Simulation summary

Formula, Space group, Case, Method, ΔE relative to R3m (form 1) [meV per atom]
4H-ZnS, P63mc, started as P63mc, PBE, 0.51